ZnAu (10-10) in P6_3/mmc (13.6 Å film) was studied in rev-vdW-DF2, where its workfunction equals 4.30 eV.

W3S4Se2 in Cm was studied in PET-OMAD-S+D3(BJ) (machine-learned potential), where its modulus of rigidity (Hill average) equals 52.11 GPa, its VRH Young's modulus equals 127.3 GPa and its νH equals 0.222.

AuNa2KO2 (001) in Pnnm (5.9 Å film) was studied in HSE06@PBE, where its computed Eg^dir equals 2.315 eV.

ordered ZnSe0.5S0.5 in P-4m2 (under +2% of biaxial strain in the (001) plane) was studied in PBEsol, where its unit-cell parameter a equals 3.966 angstrom and its c-axis length equals 5.346 angstrom.

A neutral vacancy on the Te sublattice (VTe) in PtPdSTe in Pmm2 (32-atom cell, from the pure elements) was studied in PBE (remark: doubtful: it includes the strain energy of another functional's geometry), where its defect formation energy equals 1.79 eV.

N incorporated on the O sublattice (NO) (site 2 of 5) in B-type Sc2O3 in C2/m (1 in 18) was studied in PBE, where its ΔE_sub equals 5.44 eV.

TiP (11-20) in P6_3/mmc (8.6 Å film) was studied in LDA, where its D(E) averaged from about 0.2 eV below to about 0.2 eV above EF equals 0.691 states/eV per atom.

Within PBEsol, ilmenite-type TaLiO3 (0001) (4.8 Å film) (remark: doubtful: it includes the strain energy of another functional's geometry) is found to have a surface energy per unit area of 0.35 J/m2.

Within SCAN, a neutral Al-on-Zr antisite (AlZr) in hexagonal Laves phase Al2Zr (36-atom cell) is found to have a D(E) averaged from about 0.4 eV below to about 0.4 eV above EF of 0.364 states/eV per atom.

Within PBEsol, Cd2PI (11-20) in R3m (4.3 Å film) is found to have a CBM depth below vacuum of 3.46 eV.

Within PBEsol, ordered Zr0.5Ti0.5O2 in Pnc2 is found to have a unit-cell parameter a of 5.005 angstrom, a unit-cell parameter b of 4.811 angstrom and a c-axis length of 5.594 angstrom.

Within PBEsol, alpha-cristobalite GeO2 (100) (9.9 Å film) is found to have a surface energy per unit area of 0.48 J/m2.

Within vdW-DF-cx, CoMnV2 in P4/mmm is found to have a total magnetic moment per atom of 0.39 μB per atom.

Within r²SCAN+rVV10, a neutral O vacancy in MnO in R-3m (28-atom cell, Mn-rich) is found to have a defect formation energy of 1.13 eV.

An isolated sheet of gamma-GaSe in R3m (2 layers) was studied in PBE+D3(BJ), where its cleavage energy equals 0.31 J/m2.

Within HSE06@PBE, zinc-blende Si0.5Ge0.5 (110) in F-43m (5.9 Å film, hydrogen-capped) is found to have a computed band-gap energy of 2.17 eV. Experimentally, Si0.5Ge0.5 (alloy, amorphous) has an optical gap of 1.43 eV (film, hydrogenated a-Si,Ge:H, about 50 at.% Ge, magnetron sputtered, Tauc plot).

Within PBEsol, the (010) surface of RuIr3O8 in Cmmm (9.5 Å film) is found to have a mean nearest-neighbour distance of 1.943 angstrom, a distance between the top and bottom atomic planes of the slab of 8.704 angstrom and a minimum atomic pair distance r_min of 1.900 angstrom.

Within PBE, ordered PtGe0.5Si0.5 in Pmn2_1 is found to have a D(E) averaged from about 0.2 eV below to about 0.2 eV above EF of 0.248 states/eV per atom.

Within LDA, the (110) surface of zinc-blende GaSb in F-43m (8.8 Å film) is found to have an ionisation energy of 4.77 eV. Experimentally, it has an ionisation energy of 4.76 eV (single crystal, (110) face, photoelectric threshold).

Within HSE06, ZrHfSr2O6 in C2/m is found to have a computed band-gap energy of 5.29 eV.

Within PBEsol, Al2ScB5N8 in Cm is found to have a heat of formation of -1.00 eV atom⁻¹.

Br substituting for Se in PdSeS in P21/c (1 in 8) was studied in PBE (remark: doubtful: it relaxed to a cell whose proportions differ from the given one's by over 8%), where its ΔE_sub equals 0.26 eV.

Within optB88-vdW, Al6Co (100) in I4/mmm (4.2 Å film) is found to have a computed band-gap energy of 0.00 eV.

An isolated sheet of Ga2AlIn3Se6 was studied in PBEsol (remark: doubtful), where its CBM depth below vacuum equals 4.38 eV.